Li2Mg2InGaO6 (C2); PBEsol; one-third of the trace of the high-frequency dielectric tensor 3.914; isotropically averaged refractive index n(λ → ∞) 1.978
InMnVF6 (P312); PBEsol+SOC; computed band gap 0.0 eV